Simulation summary

Within evGW0@r²SCAN, TlNa₂PSe₄ (I4̄2m, #121) is found to have a calculated energy gap of 3.49 eV. Ni₃Mo (P6₃/mmc, #194) was studied in PBEsol, where its ΔH_f equals -0.06 eV per atom. Within r²SCAN+D3(BJ), Ru₄Sr₂Si₂AsP (Amm2, #38) ([010] axis strained by -3%, remaining dimensions unchanged) is found to have a density of states within about 0.2 eV of the Fermi energy of 0.447 states/eV per atom, an E_strain of 15.13 meV atom⁻¹ and a longitudinal stress in uniaxial tension (+) or compression (−) of -9.322 GPa. AlGa₃InN₅ (R3m, #160) was studied in SevenNet-l3i5 (machine-learned potential) (remark: without LO-TO splitting), where its top zone-centre optical mode equals 734 1/cm. BiYO₂I₂ (P4mm, #99) (biaxially strained by +3% in the (001) plane) was studied in rVV10 (remark: without LO-TO splitting), where its top zone-centre optical mode equals 418 1/cm. Within LDA, Au₂Ba (P6/mmm, #191) (remark: doubtful) is found to have a density of states within about 0.2 eV of the Fermi energy of 0.367 states/eV per atom and an average v_F of 5.993 10⁵ m/s. RhTi₂ (I4/mmm, #139) ([001] axis strained by -3%, remaining dimensions unchanged) was studied in r²SCAN (remark: without LO-TO splitting), where its top zone-centre optical mode equals 367 1/cm. Ga₂Ge₂O₇ (C2/m, #12) was studied in LDA, where its atomic volume equals 11.0 A^3/atom.